layered hexagonal (held flat) AlN with Zn on 16.7% of the cation sites and Hf on 16.7% of the cation sites, clamped to the wurtzite phase's (0001) plane at +3% biaxial strain, one quasi-random Al32Zn8Hf8N48 cell | HSE06 on r2SCAN+rVV10 geometries (remark: not checked against measurements) | energy relative to the wurtzite film: 154.4 meV per formula unit
AlN, layered hexagonal, buckling suppressed by constraint, cation-site dopants Mg (16.7%) and Si (16.7%), wz (0001) in-plane lattice, ε_∥ = +1%, 1 SQS, Al32Mg8Si8N48 | HSE06 on r2SCAN+rVV10 geometries (remark: not checked against measurements) | energy relative to the wurtzite film: 364.2 meV per formula unit
ZnO with 8.33% cation-site Cd doping in the layered-hexagonal (h-BN-type) phase, layers held planar, wz (0001) in-plane lattice, ε_∥ = 0%, 1 SQS, Zn44Cd4O48 | DFT-PBEsol (remark: not checked against measurements) | energy relative to the wurtzite film: 241.4 meV per formula unit
ZnO with 25% cation-site Be doping in the layered-hexagonal (h-BN-type) phase, layers held planar, wz (0001) in-plane lattice, ε_∥ = -3%, 1 SQS, Zn36Be12O48 | DFT (LDA) (remark: not checked against measurements) | energy relative to the wurtzite film: 316.3 meV per formula unit